First-principles data

compound, space group, functional, result
Pd15ZnBi4, P4/mmm, DFT-r2SCAN, shear modulus 39.4 GPa; E 108 GPa; Poisson's ratio (μ) 0.38; crystallographic density D_x 12.4 g cm⁻³; K 146 GPa; Ranganathan–Ostoja-Starzewski anisotropy index 0.38
PbAg2K3F9, P-3m1, DFT-r2SCAN, net spin moment 0.00 μB/atom